Formula & Symmetry & Method & Formation energy [eV/atom] \\
\hline
Rh$_{5}$NiAl$_{4}$ & P4/mmm, #123 & PBEsol & -0.85 \\